First-principles data

| compound | symmetry | system | theory | remark | result |
|---|---|---|---|---|---|
| α-AlF₃(01-12) with a single AlF₃ ad-unit | - | reaction Al* + 3 F* + 2 Sn(acac)2(g) → AlF(acac)2(g) + 2 SnF(acac)(g) at the added Al atom (originally bonded to 5 F), A = 1.92 nm² per surface cell | HSE06-D3(BJ)//r2SCAN+rVV10 | r2SCAN+rVV10 missed its lab check on which materials etch | overall reaction energy per removed atom 1.64 eV |
| dehydrated amorphous SiO₂ with strained, exposed Si sites and 1.4 free OH/nm² | - | C atom (bonded to 3 F and C) of intact adsorbed CF3COOH, θ = 0.69 nm⁻² | r2SCAN+rVV10 | one small patch, and a learned potential made the glass; the surface is metastable, as it has a lower form; at best metastable, as a reacted form is lower | distance from C to its nearest bonded F neighbour 1.33 Å; longest C-F bond distance 1.34 Å; internuclear distance of the carbon-carbon bond 1.54 Å; height z (z = 0 at the top heavy atom of the adsorbate-free surface) 1.8 Å |
| clean monoclinic HfO₂(-111) surface | - | F atom (bonded to Mo; F-Mo 1.84 Å) of intact adsorbed MoF6, θ = 0.76 nm⁻² | PBEsol ΔSCF on r2SCAN+rVV10 geometries | not checked against measurements; at best metastable, as a reacted form is lower; less sure, as electrons probably drifted into a level that the hole pulls down | F 1s binding energy shift relative to F bonded to Mo in gas-phase MoF₆ -2.77 eV |
| clean Si(001)-2x1 | - | reaction SiH3Cl(g) → SiH2Cl* + H* (dissociative adsorption) at the two atoms of one dimer (bare Ge and bare Ge), lateral cell area of 2.36 nm² | r2SCAN+rVV10 | - | change in activation energy on including ZPE, with the adsorbed state as the initial state -0.05 eV; zero-point vibrational energy (ZPVE) correction to the TS energy, relative to the separated reactants -0.02 eV; change in zero-point energy on adsorption, before reaction 0.02 eV; ΔE_ZPE of the product state, referenced to the separated reactants 0.02 eV |
| gas-phase oxidative addition MoCp2 + NH3 → MoH(NH2)Cp2 | - | - | transition-state theory with Eckart tunneling on ωB97M-V//ωB97X-D3(BJ) | this method missed its lab check on rates; needs a change of spin, so may be far slower; may be far slower at low pressure | decadic logarithm of the infinite-pressure rate coefficient in cm³ s⁻¹ molecule⁻¹ for the singlet route at 100 °C -25.4; decadic logarithm of the infinite-pressure rate coefficient in cm³ s⁻¹ molecule⁻¹ for the singlet route at 200 °C -23.1; decadic logarithm of the infinite-pressure rate coefficient in cm³ s⁻¹ molecule⁻¹ for the singlet route at 300 °C -21.5; decadic logarithm of the infinite-pressure rate coefficient in cm³ s⁻¹ molecule⁻¹ for the singlet route at 400 °C -20.4 |
| B1-phase GaN with Er occupying 50% of cation sites | - | fully relaxed, single Ga₂₄Er₂₄N₄₈ SQS | r2SCAN+rVV10 | not checked against measurements | unit-cell parameter a 4.628 Å |
| aluminum–iron neutral-atom pair in isolation | - | lowest electronic state found, head-on collision, vs. center-of-mass energy | scalar-relativistic Hartree-Fock | not checked against measurements | minimum approach distance at an energy of 1 eV 2.174 Å; minimum approach distance at an energy of 3 eV 1.864 Å; minimum approach distance at an energy of 10 eV 1.488 Å; minimum approach distance at an energy of 30 eV 1.173 Å; minimum approach distance at an energy of 100 eV 0.897 Å; minimum approach distance at an energy of 300 eV 0.664 Å |
| hydrogenated silicon nitride glass (SiN:H, H atomic fraction 20%) represented by Si₄₄N₆₂H₂₆ | - | reaction Si-N + H2 → Si-H + H-N of one molecule with one Si-N bond, lowest located in a site search for this bond type | r2SCAN on r2SCAN+rVV10 geometries | barely checked against measurements; the glass is a bond-switching model; probably about 0.2 eV too low, to judge by coupled cluster on molecules; the attacked bond doesn't fully break | energy of the transition state with respect to the separated reactants (free molecule and glass) 1.33 eV |
| interstitial O in non-crystalline Ga-Zn oxide of metal ratio Ga:Zn = 5:1 | - | peroxide-type site, coordination in charge state 0: O_a (Ga 1.88 Å, Zn 2.33 Å), O_b (Ga 1.96 Å, Zn 2.05 Å), Fermi level: CBM, reference: ½O₂ | HSE06 hybrid DFT | a learned potential made the glass; not checked against measurements, and a related check on crystals missed; a single hole may be bound too weakly; one site in one model | energy of formation for charge state -1 0.60 eV |
| loss of one O atom from adsorbed OCHNCHO to the Cu(111) surface, leaving CHNCHO* and O* | - | - | r2SCAN+rVV10//rev-vdW-DF2 | the same calculation in rev-vdW-DF2 missed its lab check | reaction barrier measured from the adsorbed reactant 2.29 eV |
| O vacancy with added S near the amorphous HfO₂/amorphous InGaZn₄O₇ interface | - | distance from interface 1 into the amorphous HfO₂: 0.2 Å | HISS | one site in one model; includes a wider rearrangement of the stack; not checked against measurements | dissociation energy for release of a free S atom, defect charge q = +1 in both initial and final states 3.30 eV |
| beta-Ga2O3 | C2/m | Bi on Ga's site, in its lowest form at each charge | DD-r2SCAN | the supercell may bias an open shell's anisotropy; not checked against measurements | formation energy shift per percent of tensile biaxial (001) strain, q = +1, at E_F = E_V -232 meV/%; strain derivative of the defect formation energy under uniaxial tension along [100], charge state +1, Fermi level at the VBM -41 meV/% |
| hexagonal Hf₃Al₃C₅ | P6₃/mmc | r2SCAN lattice parameters and atomic positions | HSE06 hybrid DFT | - | specific Sharvin conductance, (0001) plane 0.0321 ×10¹⁵ S/m²; specific Sharvin conductance, (10-10) plane 0.286 ×10¹⁵ S/m²; specific Sharvin conductance, (11-20) plane 0.286 ×10¹⁵ S/m²; specific Sharvin conductance, (10-11) plane 0.285 ×10¹⁵ S/m² |
| freestanding (-111)-oriented monoclinic ZrO₂ (P21/c) thin film with a thickness of 6 cation layers | - | bare, doped with 1 Ge for Zr per 44 Å² cell, dopants in the second cation layer | one-shot HSE06 on r2SCAN+rVV10 orbitals and geometries | not checked against measurements | dopant solution energy (source: rutile GeO₂, sink: monoclinic ZrO₂) 1.078 eV per Ge |
| bare Ir(111) | - | Hf atom (bonded to 4 N, and to 2 Ir of the surface) of intact adsorbed Hf(NMe2)4, coverage 0.98 per nm² | r2SCAN ΔSCF on r2SCAN+rVV10 geometries | its lab check passed, but had no case like this; its calibration, in a metal, may not carry over; less sure for a transition metal in a compound | Fermi-referenced Hf 4f7/2 XPS binding energy calibrated to a single measured peak 15.09 eV |
| Ga-substituted m-phase Hf₀.₅Zr₀.₅O₂ (P21/c) with a Ga cation fraction of 6.25% and a compensating O-vacancy fraction of 1.56% | - | epitaxially strained to the (111) plane of the polar phase at +3% biaxial strain, in its own lowest-energy orientation, single Hf₁₅Zr₁₅Ga₂O₆₃ SQS | r2SCAN+rVV10 | not checked against measurements | shortest edge length of the pseudo-cubic unit cell 4.979 Å; intermediate pseudo-cubic cell parameter 5.146 Å; long-axis lattice parameter of the pseudocubic cell 5.306 Å |
| adsorbate reaction SiBr* + H* ⟶ HBr* + Si* on the (321) surface of molybdenum | - | - | RPBE//rev-vdW-DF2 | probably too high; only an estimate, as no saddle converged | barrier height from the separately adsorbed reactants 1.84 eV |
| bare (100) face of TiN vs. amorphous SiO₂ with 4.1 OH per nm² | - | initial uptake of tricarbonyl(trimethylenemethane)ruthenium after the inhibitor pyrrole (100 Pa; a full layer wherever it stays), p_precursor = 10 Pa | transition-state theory on rev-vdW-DF2//r2SCAN+rVV10 (no better than guessing on published processes) | this method missed its lab check on sticking probabilities; first steps on ideal surfaces, not a film's selectivity; one patch of a glass that a learned potential made; the limits are for a further step that takes 1 s or no time; the reference surface relaxed to a lower form; the slab has a lower form; this approach missed its lab check on selectivity; uptake on SiO2 is rough; uptake on TiN(100) is rough | lower limit of lg(r_TiN(100)/r_SiO₂) at 150 °C -18.3; lower limit of lg(r_TiN(100)/r_SiO₂) at 250 °C -15.6; lower limit of lg(r_TiN(100)/r_SiO₂) at 350 °C -13.2; upper-bound log10 uptake-rate ratio TiN(100)/SiO₂ at 150 °C -12.4; upper-bound log10 uptake-rate ratio TiN(100)/SiO₂ at 250 °C -8.0; upper-bound log10 uptake-rate ratio TiN(100)/SiO₂ at 350 °C -4.8 |
| rutile TiO2 with 1 In for Ti and 1 Sb for Ti in 8 formula units | - | lowest arrangement found, stress-free, space group Cm, the ideal rutile cell's axes a ≤ b, single domain at 0 K and fixed strain | DFT-LDA | the same calculation in r2SCAN+rVV10 missed its lab check; the cell is polar, so this may be a frozen ferroelectric's response; undoped rutile TiO2 comes out much too soft | directionally averaged static relative permittivity ε_r 93.8; static ε_r (E ∥ a) 81.0; static ε_r along b 81.0; static dielectric constant along c 119 |
| ZrO₂:(Al,F) in the polar Pca2₁ phase, 12.5% cation-site Al and 6.25% anion-site F | - | 0 GPa, Zr₂₈Al₄O₆₀F₄ quasirandom supercell, single configuration, single domain, 1-axis on the long axis, 3-axis on the polarization vector as defined from cubic fluorite | r2SCAN+rVV10 | not checked against measurements; the polar phase is strongly distorted; a more distorted form of the stress-free polar phase is lower; uncertain, as one strain is very soft | piezo coefficient d33 -5.3 pm/V; piezo coefficient d31 -5.7 pm/V; piezo coefficient d32 -1.0 pm/V; piezo coefficient d15 -12.7 pm/V; piezo coefficient d24 11.5 pm/V |
| an O vacancy holding two H in amorphous In-Ga-Zn oxide (In:Ga:Zn = 1:1:4) | - | mean over sites | HSE06 + transition-state theory with r2SCAN prefactors | a learned potential made the glass; not checked against measurements; a larger cell would probably lower r2SCAN's barrier at some sites | log10 of the rate per second for two metal-bound H converting to H₂, lowest-barrier path, charge 0, at 100 °C -7.9; log10 of the rate per second for two metal-bound H converting to H₂, lowest-barrier path, charge 0, at 250 °C -1.8; log10 of the rate per second for two metal-bound H converting to H₂, lowest-barrier path, charge 0, at 400 °C 1.6 |
| (10-10)-plane 180° domain wall of wz-AgI | - | zigzag IDB*, -3% biaxial strain in the c-plane | r2SCAN+rVV10 | not checked against measurements | ΔP between the adjacent domains 50.5 μC/cm2 |
| F⁻ attack on a Ge(SiH₃)(OH)₂-SiH₃ cluster representing SiGe with Ge–Si bond rupture in aqueous medium | - | 1 further explicit water, etchant at 1 mol/L, associative path | ωB97M-V/SMD//B3LYP-D4 | this method missed its lab check; with so few waters the separated reactants lie too high, so the etchant seems too reactive; ωB97M-V's barriers for Ge and SiGe are far above those from measured etch rates | ΔG‡ component at 25 °C from the electronic energy in vacuum 79.6 kJ mol⁻¹; continuum solvation contribution to ΔG‡ at 25 °C 29.2 kJ mol⁻¹; ZPE part of the Gibbs barrier (25 °C) -16.6 kJ mol⁻¹; thermal enthalpy contribution to ΔG‡ at 25 °C -1.4 kJ mol⁻¹; entropic component of the activation free energy (−TΔS, 25 °C) 1.1 kJ mol⁻¹ |
| amorphous ternary oxide containing indium and gallium in a mole ratio of 1 to 1 | - | O atom (bonded to 1 In and 2 Ga; 2.75 Å from the defect) at an O vacancy (charge 0; the missing O was bonded to 3 In; nearest metals In at 1.8 Å, In at 2.0 Å, In at 2.0 Å, Ga at 3.2 Å and In at 3.6 Å) | HSE06 on r2SCAN geometries | such values missed their lab check; a learned potential made the glass | ¹⁷O QCC (C_Q) 6.56 MHz |